At the RPBE on rescaled rev-vdW-DF2 geometries level, O in place of one Ti atom 1.1 Å below the Si/Ti-terminated Ti5Si3(0001) surface (O relaxes off the site) (remark: the same calculation in rev-vdW-DF2 missed its lab check on pure metals; a whole plane shifted sideways, so it may depend on the slab's size; metastable, as the impurity lies over 1 eV lower away from the site) shows a substitutional formation energy E_f (μ_O from gaseous H2O minus H2, μ_Ti from bulk solid Ti) of 1.75 eV and a segregation energy relative to the equivalent site 3.8 Å below the surface (negative if this site is favored) of -1.24 eV.
At the r2SCAN+rVV10 level, a surface P atom (bonded to 3 In, and to Cl of the adsorbate; 0.4 Å below the adsorbate-free surface's top heavy atom) beside reacted Cl2 (split into Cl (on In) and Cl (on P)) on pristine InP (110) facet (adsorption density 0.68 nm⁻²) (remark: other products may be lower) shows a d_min(P–In) of 2.56 Å, a length of the longest phosphorus–indium bond of 2.66 Å and a distance from surface P to the bonded Cl atom of the adsorbate of 2.08 Å.
According to r2SCAN+rVV10 with PBEsol's Born charges and ε∞, Ge-substituted rutile TiO2 (1 Ge_Ti per 8-f.u. cell) (film with -2% biaxial strain in the (001) plane, C2/m symmetry, ideal rutile frame with a ≤ b, single-domain state at constant strain and 0 K) (remark: this method missed its lab check; undoped rutile TiO2 comes out much too soft) has a mean zero-frequency dielectric permittivity ε(0) of 137, a static out-of-plane permittivity of 132, a static ε_r (E ∥ a) of 139, a static permittivity ε_b of 139 and a static permittivity ε_c of 132.
According to harmonic transition-state theory on rev-vdW-DF2, the decomposition of surface-bound CH2CH to surface-bound CH2 and CH on silicon-terminated TaSi2(10-12) (remark: this method missed its lab check on barriers) has a log10 of the forward rate constant in s⁻¹ at 200 °C of 5.9, a log10 of the forward rate constant in s⁻¹ at 300 °C of 7.2 and a log10 of the forward rate constant in s⁻¹ at 400 °C of 8.0.
At the r2SCAN+rVV10 level, a C atom (in C9H24HfN3; bonded to 2 H, N and C; one of 3 alike) of the adsorbed product of the step Hf(NEtMe)4 → Hf(NEtMe)3* + NEtMe* on clean m-HfO2(-111) (adsorption density 0.76 nm⁻²) (remark: the product may have lower forms) shows a carbon–hydrogen bond length of 1.10 Å, a carbon–nitrogen bond length of 1.46 Å, an interatomic distance between bonded C atoms of 1.53 Å and a vertical offset Δz from the highest non-H atom of the pre-adsorption surface of 4.1 Å.
According to transition-state theory with Eckart tunneling on PW6B95-D3(BJ)//ωB97X-D3(BJ), the gas-phase reaction HfI4 + Si(NH2)4 → Hf(NHSi(NH2)3)I3 + HI (second reactant: a molecular model of an amino group; surface modeled: silicon nitride) (remark: not checked against measurements; the pair has a much lower bound form, so the molecule may stay on the site instead; another of the model's groups binds in the highest saddle, which may lie too low; overstated, as the saddle lies below the reactants; the pair may be trapped as a complex) has a log10(k_∞/cm³ molecule⁻¹ s⁻¹) at 100 °C of -12.4, a log10(k_∞/cm³ molecule⁻¹ s⁻¹) at 200 °C of -13.0, a log10(k_∞/cm³ molecule⁻¹ s⁻¹) at 300 °C of -13.3 and a log10(k_∞/cm³ molecule⁻¹ s⁻¹) at 400 °C of -13.5.
According to PBEsol on r2SCAN+rVV10 geometries, an isolated slab with 4 metal-atom layers built from bulk antipolar Pbca ZrO2 in the (001) orientation (indexed with a = 10.1 Å, b = 5.3 Å, c = 5.1 Å, no adsorbates) (remark: not checked against measurements; it may have no barrier to the lower form; only metastable) has a surface formation energy (mean of both faces) of 1.66 J/m^2, a relative energy ΔE referenced to monoclinic P21/c bulk of 728.3 meV per cation and an absolute difference in E_vac between the top and bottom surfaces of 0.00 eV.
At the ωB97M-V/C-PCM//B3LYP-D4 level, F⁻ attack on a Si(OH)3-OSi(OH)3 cluster representing SiO2 with Si–O bond rupture in aqueous medium (1 further explicit water, etchant at 1 mol/L, associative path) (remark: this method missed its lab check; with so few waters the separated reactants lie too high, so the etchant seems too reactive) shows a largest free energy barrier at 25 °C measured from the reactants or any preceding minimum of 50.1 kJ mol⁻¹ and a decadic logarithm of the Eyring–Polanyi rate per bond in s⁻¹ at 25 °C with etchant at 1 mol dm⁻³ of 4.0.
At the RPBE + defect scattering theory level, the La self-interstitial (La_i) in lanthanum disilicide in I41/amd, #141 (remark: not checked against measurements; less reliable, as a host atom has left its site) shows a Tr(Δρ_0)/(3c) (c → 0) of 43.8 μΩ cm per at.%.
At the HSE06 level, Ga on Zn's site next to Zn on Ga's site in InGaZnO4 in P2/m (Ga and Zn ordered in rows, charge +1, spin 1/2, about C1 symmetry, nucleus: In with 6 O at 2.15 to 2.21 Å, 4.68 Å from the atom with the most spin) (remark: the isotropic part lacks core polarization) shows an isotropic part of the ¹¹⁵In hyperfine interaction of -13.1 MHz and a ¹¹⁵In dipolar hyperfine coupling T (A∥ = A_iso + 2T) of 0.41 MHz.
According to ωB97M-V//ωB97X-D3(BJ), gaseous NiCl2(OH2) (name: aquadichloronickel) has a weight of Cl-centered 3p orbitals in the vertical-ionization hole orbital of 77 %, a weight of Ni-centered 3d orbitals in the vertical-ionization hole orbital of 23 % and an RMS radius of the orbital vacated by vertical ionization of 2.1 Å.
At the r2SCAN-D4//ωB97X-D3(BJ) level, gaseous S2 (name: disulfur) (remark: the singlet is spin-contaminated, so the true gap is probably about twice this) shows a singlet–triplet splitting ΔE_ST (singlet minus triplet, no ZPE) of 0.28 eV.
According to PBEsol (partly with r2SCAN force constants) + T-matrix and Boltzmann transport, In on a lattice site (InC) in cubic diamond (carbon) (q = +1, S = 2/2, without phonon–carrier scattering, n_def = 1×10²⁰ cm⁻³) (remark: the same calculation in r2SCAN missed its lab check on dopants that give free carriers; leaves out scattering by the defect's spin or reorientation; rough, as its spin state depends on the k-points) has an average phonon-defect relaxation rate 1/τ at 4 THz, mass mismatch only of 6.1 ns⁻¹, an average phonon-defect relaxation rate 1/τ at 6 THz, mass mismatch only of 110 ns⁻¹, an average phonon-defect relaxation rate 1/τ at 8 THz, mass mismatch only of 860 ns⁻¹, an average phonon-defect relaxation rate 1/τ at 12 THz, mass mismatch only of 100 ns⁻¹, an average phonon-defect relaxation rate 1/τ at 16 THz, mass mismatch only of 60 ns⁻¹ and an average phonon-defect relaxation rate 1/τ at 24 THz, mass mismatch only of 80 ns⁻¹.
At the scalar-relativistic MP2 level, an isolated system of one neutral silicon atom and one neutral indium atom (lowest-energy state found, zero impact parameter, as a function of c.m. collision energy) (remark: not checked against measurements) shows a closest-approach distance at 1 eV of 1.900 Å, a closest-approach distance at 3 eV of 1.774 Å, a closest-approach distance at 10 eV of 1.558 Å, a closest-approach distance at 30 eV of 1.300 Å, a closest-approach distance at 100 eV of 1.018 Å and a closest-approach distance at 300 eV of 0.789 Å.
At the ωB97M-V//ωB97X-D3(BJ) level, gaseous WI2⁺ (cation of: tungsten diiodide) shows a spin multiplicity of the ground state of 4.
At the PBEsol level, zinc-blende AlN co-doped with 2.08% Zn on the cation sublattice and 2.08% O on the anion sublattice (no applied stress, one SQS realization with cell contents Al47ZnN47O) (remark: not checked against measurements) shows an energy referenced to the wurtzite polymorph of 42.9 meV per formula unit.